orthorhombic CsAgNpSe₃ (Cmcm, No. 63) by r2SCAN+rVV10 => magnetisation 0.20 T
trigonal Ba₃MgTe₂O₉ (P-3m1, No. 164) by HSE => calculated band gap 0.00 eV